{"formula": "ordered Ta0.75Nb0.25O2", "sg": "P2/m", "xc": "PW91", "remark": "doubtful: it includes the strain energy of another functional's geometry", "formation energy per atom [eV per atom]": -2.63}